Computed values

We ran mBEEF on Ag4SSeSi2Te4 in Cm, no. 8 and found that its hole effective mass (harmonic mean over directions) is 0.709 mₑ.

We ran r²SCAN-L on Cs2RbI3 in Immm and found that its hole effective mass (harmonic mean over directions) is 1.461 mₑ.